DFT results

MACE-MPA-0 (machine-learned potential) gives Cd2AlIn3O8 (R-3m) a modulus of rigidity (Hill average) of 49.41 GPa, an E_Hill of 131.9 GPa, a highest Γ-point phonon frequency of the simulation cell of 597.8 cm⁻¹, an energy relative to the composition-weighted average of CdIn2O4 and CdAl2O4 in their Fd-3m forms of 27.28 meV per atom, a νH of 0.335 and a longitudinal wave velocity of the polycrystalline aggregate of 5.585 km s⁻¹.
DFT-HSE06 predicts that a two-dimensional structure of Sc2BiSbSe4Te2 (Cm) (1-layer-thick film) (remark: doubtful) has an E_vac − E_VBM of 4.85 eV.
DFT-PBE predicts that Ge2Sc3BiSe4Te4 (Pmm2) has a density ρ of 5.507 g/cm³, a mean nearest-neighbour (NN) spacing of 2.771 Å, a cell length a of 5.723 Å, a unit-cell parameter b of 5.856 Å, a lattice constant c of 11.84 Å and an average distance from Sc to its 6 nearest neighbors of 2.874 Å.
HSE06@PBE predicts that a sheet of SnGeS4 (I41/a) (2 layers) has a computed lowest direct bandgap of 2.515 eV.
DFT-PBEsol gives a neutral Cu interstitial in alpha-Sn (Fd-3m) (32-atom cell) a largest displacement magnitude among host-lattice atoms of 0.039 Å.
DFT-PBEsol gives mercury at the indium position (Hg_In) in CdInAlO4 (R3m) ((0001) biaxial strain ε∥ = +1.5% (ordered-cell indexing), 1 of 4 sublattice sites) a substitutional energy of 4.46 eV.
PET-OMat-S (machine-learned potential) gives a neutral Si-on-Mn antisite in CaMnSi (P4/nmm) (24-atom cell, from the pure elements) (remark: doubtful: it relaxed to a cell whose proportions differ from the given one's by over 8%) an E_f of 0.58 eV.
DFT-PBEsol gives a Cd2Zn3S3Se2(11-20) slab (R3m) (6.0 Å thick film) an E_vac − E_VBM of 5.97 eV.
SevenNet-l3i5 (machine-learned potential) predicts that CoNi2Sn2S2 (C2/m) has a modulus of rigidity (Hill average) of 25.35 GPa, an E_Hill of 68.05 GPa, a highest Γ-point phonon frequency of the simulation cell of 358.3 cm⁻¹, an energy relative to the composition-weighted average of Ni3Sn2S2 and Co3Sn2S2 in their R-3m forms of 8.036 meV per atom, a νH of 0.342 and a longitudinal wave velocity of the polycrystalline aggregate of 3.915 km s⁻¹.
WC predicts that zinc at the aluminum position (Zn_Al) in GaAlPAs (Pmm2) (1-in-8 replacement) (remark: doubtful: it includes the strain energy of another functional's geometry) has a substitutional energy of 1.18 eV.
PET-OMat-S (machine-learned potential) gives Mg2CuAg3 (R-3m) a cell volume per atom of 18.3 A^3/atom.
SevenNet-l3i5+D3(BJ) (machine-learned potential) gives a two-dimensional structure of 3R-MoSSe (number of layers: 3) a cleavage energy Ecl of 0.55 J/m^2.